DFT results

formula	space group	case	method	remark	result
ZnIrCrTi (110)	F-43m	d_slab = 6.4 Å	DFT (r2SCAN)	doubtful	mean density of states in a window of roughly ±0.2 eV centred on E_F 0.574 states/eV per atom; spin polarization near the Fermi level -2.45 %; maximum site-projected spin moment 3.670 μB
Pt4Ag	-	(101) film, about 10 Å thick ({531} on the underlying cubic axes)	DFT (PBEsol)	-	mean density of states in a window of roughly ±0.2 eV centred on E_F 1.550 states/eV per atom
HfScTe₄	P2/m	Ti substitutional on Hf, 1-in-4 replacement	r²SCAN+SOC	-	mean density of states in a window of roughly ±0.4 eV centred on E_F 0.372 states/eV per atom
SnCdSCl₂	Cmcm	two-dimensional crystal, 1-layer slab	DFT (LDA)	-	cleavage energy 0.43 J m-2
In₂CuSbSe₂	F222	-	DFT (r2SCAN)	-	reflectance (589 nm) 28.43 %; index of refraction at 589 nm 3.149; extinction coefficient k at 589 nm 0.622; index of refraction at 193 nm 1.472; extinction coefficient k at 193 nm 1.940
BaPdGe3	I4mm	(100) surface, 6.8 Å film	HSE12s	doubtful: it includes the strain energy of another functional's geometry	surface energy 0.74 J m-2
Al₂Ta₄CN (11-20)	P-3m1	d_slab = 7.5 Å	r²SCAN+SOC	-	mean density of states in a window of roughly ±0.2 eV centred on E_F 0.538 states/eV per atom
Ni₃Fe₃Co₂	P4mm	-	HSE03	-	calculated E_g 0.00 eV